| Crystal | System | Method | Remark | Result |
|---|---|---|---|---|
| a-SiO$_{2}$ with Si-CH$_{3}$ species at an areal density of 4.1 nm⁻² | etch step (*O)3Si(CH3) + HF(g) + H2O(g) → (*O)3SiF + CH4(g) + H2O(g) (HF replacing CH3, with H2O as the proton's relay), at the Si that starts bonded to O at 1.61, O at 1.64, O at 1.66 and C at 1.84 Å, whose 1.84 Å bond breaks, 1.45 nm² cell | HSE06-D3(BJ)//r2SCAN+rVV10 | one patch of a glass that a learned potential made; one site of one small amorphous model | computed gap between the highest occupied and lowest unoccupied levels of the thin slab before reaction, including surface states 6.96 eV; slab HOMO energy vs. vacuum before the reaction step -7.94 eV; lowest unoccupied level of the slab relative to the vacuum level before reaction -0.98 eV; computed energy gap E$_{g}$ of the thin slab with its surface states at the transition state 6.49 eV |
| silicon (100) surface in the 2×1 reconstruction with one hydrogen atom at each end of every dimer | etch step (*Si)2(*SiH)SiH + HCl(g) → (*Si)(*SiH)SiHCl + *SiH (HCl breaking the Si-Si back bond; biaxially strained by +2%), 1.23 nm² cell | HSE06-D3(BJ)//r2SCAN+rVV10 | its k-points omit Γ, so the gap may be too wide | computed gap between the highest occupied and lowest unoccupied levels of the thin slab before reaction, including surface states 2.08 eV; slab HOMO energy vs. vacuum before the reaction step -5.67 eV; lowest unoccupied level of the slab relative to the vacuum level before reaction -3.59 eV; computed energy gap E$_{g}$ of the thin slab with its surface states at the transition state 2.02 eV; computed band gap of the thin slab with adsorbed products, including surface states 2.18 eV |